copper-containing Σ = 5 (001) twist boundary in face-centred cubic Rh, 1.38 at/nm² of solute
functional: PBEsol
remark: the same calculation in r2SCAN missed its lab check
most negative segregation energy among the sites, from the most stable site in bulk Rh (negative = attractive): -0.24 eV